Calculated properties

Q: What does r²SCAN with a full core hole give for an O atom (neighbours Ga at 1.82 Å (which has 4 O), In at 2.07 Å (5 O), In at 2.19 Å (6 O)) in a-In–Ga–Zn–O with cation ratio In:Ga:Zn = 5:1:3 (defect-free quenched configuration #5, spectral broadening 1 eV, measured ZnO peak used as the energy calibration standard) (remark: not checked against measurements; a learned potential made the glass)?
A: The O K-edge XANES peak height (absolute cross section, peak 1 of 4) is 0.93 Mb, the O K-edge XANES peak height (absolute cross section, 2nd of 4 peaks) is 0.90 Mb, the O K-edge absorption cross section at the 3rd of 4 peaks is 0.54 Mb and the oxygen K-edge X-ray absorption cross section at peak 4 of 4 is 0.48 Mb.

Q: What does r²SCAN with half a core hole give for an O atom (neighbours Ga at 1.88 Å (which has 5 O), In at 2.01 Å (4 O), In at 2.09 Å (6 O)) in amorphous In-Ga oxide (In:Ga = 1:5) (defect-free, quenched sample 7, 1 eV broadening, energy scale calibrated to ZnO's measured peak) (remark: not checked against measurements; a learned potential made the glass)?
A: The O K-edge XANES peak height (absolute cross section, peak 1 of 3) is 0.91 Mb, the O K-edge XANES peak height (absolute cross section, 2nd of 3 peaks) is 0.85 Mb and the O K-edge absorption cross section at the 3rd of 3 peaks is 0.53 Mb.

Q: What does r²SCAN with half a core hole give for an O atom (neighbours Ga at 1.85 Å (which has 4 O), Ga at 1.87 Å (4 O), Ga at 1.91 Å (4 O)) in amorphous GaZnO_x (Ga/Zn = 5/1) (defect-free quenched configuration #4, spectral broadening 1 eV, measured ZnO peak used as the energy calibration standard) (remark: not checked against measurements; a learned potential made the glass)?
A: The O K-edge XANES peak height (absolute cross section, peak 1 of 4) is 1.27 Mb, the O K-edge XANES peak height (absolute cross section, 2nd of 4 peaks) is 1.02 Mb, the O K-edge absorption cross section at the 3rd of 4 peaks is 0.98 Mb and the oxygen K-edge X-ray absorption cross section at peak 4 of 4 is 0.51 Mb.

Q: What does r²SCAN with half a core hole give for an O atom (neighbours Ga at 1.90 Å (which has 3 O), In at 2.15 Å (6 O), In at 2.20 Å (5 O); 3.25 Å from the defect) at an O vacancy (charge 0; the missing O was bonded to 2 Ga and 1 Zn; nearest metals Ga at 1.6 Å, Ga at 1.7 Å, Zn at 2.7 Å, Ga at 3.4 Å and Zn at 3.5 Å) in a-In–Ga–Zn–O with cation ratio In:Ga:Zn = 2:3:1 (convolved with a 1 eV broadening function, energies calibrated on the observed peak of ZnO) (remark: not checked against measurements; a learned potential made the glass)?
A: The O K-edge XANES peak height (absolute cross section, peak 1 of 3) is 0.97 Mb, the O K-edge XANES peak height (absolute cross section, 2nd of 3 peaks) is 1.24 Mb and the O K-edge absorption cross section at the 3rd of 3 peaks is 0.49 Mb.

Q: What does LAK with a full core hole on r²SCAN geometries give for an O atom (neighbours Ga at 1.79 Å (which has 4 O), Zn at 1.93 Å (4 O), Zn at 1.95 Å (5 O)) in a-In–Ga–Zn–O with cation ratio In:Ga:Zn = 1:4:1 (defect-free quenched configuration #7, spectral broadening 1 eV, measured ZnO peak used as the energy calibration standard) (remark: not checked against measurements; a learned potential made the glass)?
A: The O K-edge XANES peak height (absolute cross section, peak 1 of 4) is 0.92 Mb, the O K-edge XANES peak height (absolute cross section, 2nd of 4 peaks) is 0.87 Mb, the O K-edge absorption cross section at the 3rd of 4 peaks is 0.48 Mb and the oxygen K-edge X-ray absorption cross section at peak 4 of 4 is 0.43 Mb.

Q: What does r²SCAN with half a core hole give for an O atom (neighbours Zn at 2.04 Å (which has 4 O), In at 2.11 Å (5 O), In at 2.15 Å (6 O), In at 2.20 Å (5 O)) in amorphous InGaZnO₄ with a low mass density of 4.75 g cm⁻³ (defect-free quenched configuration #5, spectral broadening 1 eV, measured ZnO peak used as the energy calibration standard) (remark: not checked against measurements; a learned potential made the glass)?
A: The O K-edge XANES peak height (absolute cross section, peak 1 of 3) is 0.97 Mb, the O K-edge XANES peak height (absolute cross section, 2nd of 3 peaks) is 0.95 Mb and the O K-edge absorption cross section at the 3rd of 3 peaks is 0.88 Mb.

Q: What does r²SCAN with half a core hole give for an O atom (neighbours In at 2.12 Å (which has 5 O), In at 2.18 Å (5 O), In at 2.18 Å (6 O), In at 2.24 Å (6 O)) in amorphous InZnO_x (In/Zn = 5/1) (defect-free quenched configuration #5, spectral broadening 1 eV, measured ZnO peak used as the energy calibration standard) (remark: not checked against measurements; a learned potential made the glass)?
A: The O K-edge XANES peak height (absolute cross section, peak 1 of 3) is 1.20 Mb, the O K-edge XANES peak height (absolute cross section, 2nd of 3 peaks) is 0.67 Mb and the O K-edge absorption cross section at the 3rd of 3 peaks is 0.92 Mb.

Q: What does r²SCAN with half a core hole give for an O atom (of a hydroxyl; neighbours Zn at 2.08 Å (which has 4 O), In at 2.15 Å (6 O), In at 2.32 Å (6 O); H at 0.999 Å; 1.0 Å from the defect) at interstitial H (charge +1; as a hydroxyl; nearest metals In at 2.5 Å, Zn at 2.5 Å, Zn at 2.8 Å, In at 2.9 Å and In at 3.0 Å) in a-In–Ga–Zn–O with cation ratio In:Ga:Zn = 3:2:1 (convolved with a 1 eV broadening function, energies calibrated on the observed peak of ZnO) (remark: not checked against measurements; a learned potential made the glass)?
A: The O K-edge XANES peak height (absolute cross section, peak 1 of 3) is 0.68 Mb, the O K-edge XANES peak height (absolute cross section, 2nd of 3 peaks) is 1.33 Mb and the O K-edge absorption cross section at the 3rd of 3 peaks is 0.58 Mb.